Calculated properties

## Sn4SiGe3 (space group Pmm2)
SOGGA results
V/N: 27.7 Å³/atom

## Pb2Zn2Se3Te (space group Cm)
r2SCAN+rVV10 results
V/N: 28.3 Å³/atom

## AgGaTeS (space group I212121)
PBEsol results
conduction-band effective mass: 0.08 m₀

## MnZnSe2 (space group R-3m)
r2SCAN results
remark: not the ground state
formation energy from the elements: -0.70 eV per atom